Computed values

r²SCAN predicts that Pd3Ga2 [R-3m] has a mean Bader basin volume V_Bader of Pd of 16.5 Å^3 and a mean Bader basin volume V_Bader of Ga of 11.9 Å^3.
r²SCAN predicts that tetragonal Mg1 Ni4 P3 [P4/mmm] has a mean Bader basin volume V_Bader of Mg of 5.7 Å^3, a mean Bader basin volume V_Bader of Ni of 11.7 Å^3 and a mean Bader basin volume V_Bader of P of 16.0 Å^3.
r²SCAN predicts that TiCrAs2 [P-3m1] has a mean Bader basin volume V_Bader of Ti of 10.4 Å^3, a mean Bader basin volume V_Bader of Cr of 11.0 Å^3 and a mean Bader basin volume V_Bader of As of 23.4 Å^3.
r2SCAN+rVV10 gives C10H12ClNO [P-1] a mean Bader basin volume V_Bader of C of 9.6 Å^3, a mean Bader basin volume V_Bader of H of 6.1 Å^3, a mean Bader basin volume V_Bader of O of 16.0 Å^3, a mean Bader basin volume V_Bader of N of 13.3 Å^3 and a mean Bader basin volume V_Bader of Cl of 31.2 Å^3.
r2SCAN+rVV10 predicts that FeVSe2 [P-4m2] has a mean Bader basin volume V_Bader of Fe of 13.3 Å^3, a mean Bader basin volume V_Bader of V of 11.2 Å^3 and a mean Bader basin volume V_Bader of Se of 29.1 Å^3.
r²SCAN gives monoclinic La1 O6 Pt1 Sr2 [P2₁/c] a mean Bader basin volume V_Bader of Sr of 17.0 Å^3, a mean Bader basin volume V_Bader of La of 17.8 Å^3, a mean Bader basin volume V_Bader of Pt of 11.8 Å^3 and a mean Bader basin volume V_Bader of O of 14.1 Å^3.
r²SCAN predicts that Sc2IrAl3 [P63/mmc] has a mean Bader basin volume V_Bader of Sc of 11.8 Å^3, a mean Bader basin volume V_Bader of Ir of 37.5 Å^3 and a mean Bader basin volume V_Bader of Al of 13.7 Å^3.
r2SCAN+rVV10 predicts that orthorhombic Au1 Te2 Y3 [Fddd] has a mean Bader basin volume V_Bader of Y of 16.6 Å^3, a mean Bader basin volume V_Bader of Au of 38.1 Å^3 and a mean Bader basin volume V_Bader of Te of 40.5 Å^3.
r²SCAN predicts that Sc6SiBi2 [P-62m] has a mean Bader basin volume V_Bader of Sc of 14.6 Å^3, a mean Bader basin volume V_Bader of Si of 36.5 Å^3 and a mean Bader basin volume V_Bader of Bi of 41.9 Å^3.
r²SCAN predicts that tetragonal Au1 Ga1 Zr4 [P4/mcc] has a mean Bader basin volume V_Bader of Zr of 19.4 Å^3, a mean Bader basin volume V_Bader of Au of 24.9 Å^3 and a mean Bader basin volume V_Bader of Ga of 22.4 Å^3.
r²SCAN gives tetragonal Ba2 Ga7 Pd1 [P-4m2] a mean Bader basin volume V_Bader of Ba of 25.9 Å^3, a mean Bader basin volume V_Bader of Pd of 23.0 Å^3 and a mean Bader basin volume V_Bader of Ga of 20.8 Å^3.
r²SCAN gives orthorhombic La2 Ni5 Si4 [Fmmm] a mean Bader basin volume V_Bader of La of 20.9 Å^3, a mean Bader basin volume V_Bader of Ni of 14.6 Å^3 and a mean Bader basin volume V_Bader of Si of 14.9 Å^3.
r²SCAN predicts that orthorhombic Ag1 In1 Ti1 [Cmcm] has a mean Bader basin volume V_Bader of Ti of 13.8 Å^3, a mean Bader basin volume V_Bader of Ag of 19.6 Å^3 and a mean Bader basin volume V_Bader of In of 22.8 Å^3.
r²SCAN predicts that LiSrRuF6 [P312] has a mean Bader basin volume V_Bader of Li of 3.0 Å^3, a mean Bader basin volume V_Bader of Sr of 17.6 Å^3, a mean Bader basin volume V_Bader of Ru of 12.3 Å^3 and a mean Bader basin volume V_Bader of F of 15.5 Å^3.
r2SCAN+rVV10 gives monoclinic Sn₂P₂Se₆ (tin selenohypodiphosphate) [Pc] a mean Bader basin volume V_Bader of Sn of 24.6 Å^3, a mean Bader basin volume V_Bader of P of 14.7 Å^3 and a mean Bader basin volume V_Bader of Se of 30.5 Å^3.
r2SCAN+rVV10 predicts that monoclinic Cu1 Mn1 Ni1 Te3 [P2₁/m] has a mean Bader basin volume V_Bader of Cu of 13.3 Å^3, a mean Bader basin volume V_Bader of Ni of 13.6 Å^3, a mean Bader basin volume V_Bader of Mn of 12.2 Å^3 and a mean Bader basin volume V_Bader of Te of 33.0 Å^3.